Computed values

Within r2SCAN+rVV10, an unsupported (112̄0) slab of corundum-type α-Ga₂O₃ (space group R3̄c) containing 6 cation layers (indexed on a 5.0 × 5.0 × 13.4 Å cell, bare) (remark: not checked against measurements) is found to have a ⟨M–O⟩ bond length of 2-coordinated surface O atoms of 1.81 Å, an average net atomic charge (Bader) of surface oxygen with 2 cation neighbors of -1.23 e, a ⟨M–O⟩ bond length of 3-coordinated surface O atoms of 1.97 Å, an average net atomic charge (Bader) of surface oxygen with 3 cation neighbors of -1.26 e, a ⟨M–O⟩ bond length of 4-coordinated surface O atoms of 2.05 Å and an average net atomic charge (Bader) of surface oxygen with 4 cation neighbors of -1.30 e.

extra H atom at an interstitial site near the amorphous HfO₂/amorphous InGaZn₄O₇ interface (1.8 Å into the amorphous HfO2 from interface 1, bonded to 1 O at charge +1, bonded to 1 Ga + 1 Zn at charge -1, Fermi level at the VBM of amorphous InGaZn4O7, against H2 molecules) was studied in HISS (remark: one site in one model; its depth differs with its charge; not checked against measurements), where its formation energy of the -1 charge state equals 4.27 eV.

Within RPBE//r2SCAN+rVV10, the etch step (*Si)GeF3 + F(g) → *Si• + GeF4(g) (F• breaking the last Ge-Si back bond, from the Ge side) on Si(111) with one H bonded to every outermost Si atom (1.15 nm² cell) (remark: not checked against measurements) is found to have a ΔE_r from isolated reactants to desorbed products of -2.45 eV.

Within HSE06 on r2SCAN geometries, an In atom (bonded to 5 O; 3.72 Å from the defect) at an O vacancy holding two H (charge +2; as one H on metal and a hydroxyl; the missing O was bonded to 1 In and 3 Zn; nearest metals Zn at 1.9 Å, Zn at 1.9 Å, In at 2.4 Å, Zn at 2.5 Å and Zn at 3.0 Å) in amorphous In-Zn-O with In:Zn = 1:3 (remark: such values missed their lab check, which had only other elements; a learned potential made the glass; the sign means little, as η is near 1) is found to have a ¹¹⁵In quadrupole coupling C_Q (eQV_zz/h) of 284 MHz.

O at the Ir(111)/β-Si₃N₄(0001) coincidence interface (one solute atom per 1.60 nm², matched at 25:3 surface cells, rotated by 30°, Si3N4 strained by 3.2% and 3.2%) was studied in r2SCAN (remark: not checked against measurements; an idealized interface, with no sites tried inside the Si3N4), where its E_seg^FS, solute from a bulk substitutional site in Ir to the Ir fracture surface (negative = binding) equals -3.73 eV.

Within ωB97M-V//r2SCAN+rVV10, the reaction S-H* + SiMe3(NMe2) → S-SiMe3* + HNMe2 (first ligand exchange) on zinc-blende ZnS(110), with one H2S for each top Zn, a third of them split into SH and H (1.22 nm² cell) (remark: not checked against measurements; the reference surface relaxed to a lower form) is found to have a pre-reaction adsorption energy, negative when bound of -0.56 eV, a reaction energy after desorption of the gaseous product, relative to the separated reactants of 1.36 eV, a best-site reaction energy including product desorption, from separated reactants to separated products (best of the sites found) of -0.44 eV, an E_rxn with the gaseous product still adsorbed, relative to the separated reactants of 0.82 eV and a desorption energy of the volatile product of 0.54 eV.

The reaction Si-H + HF → Si-F + H2 of one molecule with one Si-H bond in amorphous SiN:H containing 20 at.% hydrogen (modeled as Si₄₄N₆₂H₂₆) (at one 1.49 Å bond picked for a low product, with the attacked Si bonded to 1 H and 3 N, and the leaving H to 1 Si) was studied in PBE0-D3(BJ) on r2SCAN+rVV10 geometries (remark: the glass is a bond-switching model), where its computed gamma-point energy gap of the simulation cell before exposure to the molecule equals 6.19 eV, its computed zone-centre energy gap of the cell before the neighbouring molecule reacts equals 6.07 eV, its computed gamma-point energy gap of the simulation cell at the TS geometry equals 6.09 eV and its computed zone-centre energy gap of the cell at the product geometry equals 6.11 eV.

Within r2SCAN+rVV10//rev-vdW-DF2, the dissociation of BOC(CF₃)(CHC(CF₃)(O))* into hfac* and B* on Ir(111) (hfac: hexafluoroacetylacetonate) (remark: the same calculation in rev-vdW-DF2 missed its lab check; the barrier may be too low, as DFT didn't follow the whole path; a much lower path may exist) is found to have a forward activation barrier from the adsorbed reactant of 1.71 eV.

H2 adsorbed on a full inhibitor layer of pivalic acid (bound by tBuCOOH + OH* → C5H9O2* + H2O; 0.7 per nm²) on methylated amorphous SiO₂ as a model for SiOCH, with 2.8 Si–CH₃ nm⁻² and 1.4 OH nm⁻² (1.45 nm² cell) was studied in transition-state theory on HSE06-D3(BJ)//r2SCAN+rVV10 (remark: r2SCAN+rVV10 missed its lab check on layers' densities and losses; one patch of a glass that a learned potential made; the slab may have a lower form), where its E_a(molecular desorption, 250 °C) in the Arrhenius rate law equals 0.02 eV, its log10 of the rate constant for non-dissociative desorption in s⁻¹ at 150 °C equals 11.7, its log10 of the rate constant for non-dissociative desorption in s⁻¹ at 250 °C equals 11.7, its log10 of the rate constant for non-dissociative desorption in s⁻¹ at 350 °C equals 11.8 and its log10 of the rate constant for non-dissociative desorption in s⁻¹ at 450 °C equals 11.8.

Within r2SCAN with HSE06 band edges, interstitial Ni in zinc-blende BP (F-43m) (with the pure elements as reservoirs) (remark: a lower state may be missing; not checked against measurements) is found to have a formation energy with the Fermi level at midgap of 2.80 eV and a preferred defect charge q with the electron chemical potential at mid-gap of 0.00 e.

Within r2SCAN, a Zn atom (bonded to 4 O; 3.43 Å from the defect) at an O vacancy holding one H (charge +1; as H on metal; the missing O was bonded to 1 In, 2 Ga and 1 Zn; nearest metals Ga at 1.9 Å, Ga at 2.2 Å, In at 2.3 Å, Zn at 2.5 Å and Ga at 3.0 Å) in low-density a-InGaZnO₄ (ρ = 4.75 g/cm³) (remark: not checked against measurements; a learned potential made the glass; without the cell's charged background, about 0.2 eV higher per unit of positive charge; with the core hole its sign may differ) is found to have an initial-state Zn 1s core-level binding energy shift relative to the Zn average in the defect-free film of -0.18 eV and an initial-state contribution to the Zn 1s binding energy shift, referenced to the same atom with no defect present of 0.01 eV.

the (101̄0) 180° domain wall in wurtzite BN (the zigzag inversion boundary IDB*) was studied in LDA on r2SCAN+rVV10 geometries (remark: not checked against measurements; the path didn't fully converge), where its energy barrier for domain-wall motion by one step, per unit area equals 1662.1 mJ/m².

Within HSE06, a Si dangling bond (backed by two Ge and one O) near the interface of HfO2/SiO2 on Si0.75Ge0.25(001) strained to Si (0.4 Å into the Si0.75Ge0.25 from interface 4, the lower (001) face of Si0.75Ge0.25 against SiO2, total charge -1, reaction: Si-H + H in a bond of the channel → bare Si + H2) (remark: one path at one site in one model; the bonds that change differ from those named; the products have a lower arrangement; this method missed its lab check) is found to have an energy of the final state relative to the neutral dangling bond alone, H2 in the gas and an electron at the conduction edge of Si0.75Ge0.25 of -0.12 eV.

Diffusion of interstitial Zn in HfN (Fm3̄m, cubic) was studied in RPBE on r2SCAN geometries (remark: not checked against measurements), where its E_m (3D) equals 2.75 eV, its solution energy at the highest saddle point, relative to bulk Zn equals 10.66 eV, its energy of the true interstitial relative to the lowest-energy configuration, in which it occupies a host site equals 1.84 eV and its interstitial migration energy E_m along a path that never takes a substitutional site equals 0.91 eV.

Within RPBE//rev-vdW-DF2, CH₃CH₂CH₂C* → CH₃CH₂CHC* + H* on the Si-terminated Mo₃Si(110) surface is found to have a forward activation barrier from the adsorbed reactant of 0.62 eV.

Within r2SCAN, interstitial P in Ru (P6₃/mmc, hexagonal) (most stable site, P next to 6 Ru) is found to have a shortest P-Ru interatomic distance of 2.14 Å and a distance from P to the nearest ideal Ru lattice site of 1.89 Å.

pyrite-type PtBi2 (Pa-3) (r2SCAN structure) was studied in r2SCAN + Boltzmann transport with a constant mean free path (remark: this method missed its lab check; without dispersion, so weakly bound layers or chains may lie too far apart; the mean Hall coefficient's sign depends on the scattering that is assumed; the bands' parts of the mean Hall coefficient nearly cancel, so unequal scattering could change even its sign), where its 295 K ordinary Hall coeff. (low field, − for electrons, + for holes) equals 5.36 ×10⁻¹⁰ m³/C.

Within transition-state theory on HSE06-D3(BJ)//r2SCAN+rVV10, the reaction O-H* + MoO2Cl2 → O-MoO2Cl* + HCl at a full inhibitor layer of ethanol (bound by EtOH + OH* → C2H5O* + H2O; 4.7 per nm²), less one molecule per cell, on non-crystalline Ta₂O₅ with 4.7 surface OH groups per square nanometer (1.27 nm² cell, gas at 10 Pa) (remark: not checked against measurements; from a constrained structure, not a true saddle; one patch of a glass that a learned potential made; the products lie above the transition state; the slab has a lower form; with estimated vibrations) is found to have a log10 of the forward rate constant from the adsorbed state (s⁻¹) at 400 °C of 9.2.

the gas-phase dissociative ionization e⁻ + Ru(dmae) → Ru + dmae⁺ (rearranged) + 2 e⁻ (dmae: 2-dimethylaminoethoxo) was studied in ωB97M-V//ωB97X-D3(BJ) (remark: not checked against measurements; a ground state's spin is unsure; an atom's spin-orbit lowering may be too small), where its thermodynamic threshold energy at 0 K equals 8.23 eV.

bond cleavage in TiBr₄* giving TiBr₃* + Br* on Si-terminated C54-TiSi₂(111) after preadsorption of 17.6 Ti atoms nm⁻² (1.36 nm² cell) was studied in r2SCAN+rVV10//rev-vdW-DF2 (remark: the same calculation in rev-vdW-DF2 missed its lab check on clean surfaces' barriers; may include the slab's own magnetism; the clean surface's value is doubtful), where its change in apparent activation energy relative to the clean surface, both measured from the gas phase equals -5.42 eV.

SrTiO₃ (perovskite, 4 f.u.) with Y-for-Ti substitution (×2) and O vacancy (×1) (lowest arrangement found, stress-free, space group Pm, pseudocubic axes a ≤ b ≤ c) was studied in LDA (remark: not checked against measurements), where its unit-cell edge length a equals 4.002 Å, its cell length b equals 4.011 Å, its unit cell parameter c equals 4.176 Å, its unit-cell volume per formula unit (V/Z) equals 67.04 Å3, its average bond angle at the anions bridging octahedra equals 152.7 degrees and its max(abs(α − 90°), abs(β − 90°), abs(γ − 90°)) equals 0.2 degrees.

Hf(NMe2)4 adsorbed on W(110), with half a layer of O in threefold hollows (2×1) (coverage 0.88 per nm², intact) was studied in rev-vdW-DF2 (remark: partly dissociated, with a bond stretched by over 18%; at best metastable, as a reacted form is lower in r2SCAN+rVV10), where its shortest bond from adsorbate Hf to surface O equals 2.21 Å.

Within PBE0-D3(BJ)/SMD//B3LYP-D4 with no outer waters, the aqueous conversion of [GeCl(H2O)2]⁺ (trigonal pyramidal, singlet) to [GeCl(H2O)3]⁺ (seesaw, singlet) (balanced by liquid water) (remark: not checked against measurements) is found to have a standard Gibbs free energy change at 25 °C of 4.4 kJ mol⁻¹.

the gas-phase dissociation isoprene → CH3C(CH2)CCH2 + H (parent molecule: 2-methyl-1,3-butadiene) was studied in r2SCAN-D4//ωB97X-D3(BJ) (remark: not checked against measurements), where its bond dissociation energy at 0 K equals 3.99 eV.